First-principles data

[PBEsol (partly with r²SCAN force constants) + T-matrix and Boltzmann transport] 4H-SiC (P63mc), V on Si's site, 4H polytype, quasi-cubic (k) Si site, charge +1, no free-carrier scattering, 1e20 defects/cm³, 300 K, relaxation-time approximation (remark: the same calculation in r2SCAN missed its lab check on dopants that give free carriers; the defect's scattering is probably a little low; from a small supercell, whose images affect the defect strongly): phonon frequency (below which 50% of the heat is carried) = 3.4 THz, phonon mean free path (below which 50% of the heat is carried) = 970 nm